First-principles data

Cd4ZnS4Te (space group Imm2)
functional: PET-OMat-S (machine-learned potential)
remark: without LO-TO splitting
highest optical phonon frequency at Γ: 274 cm⁻¹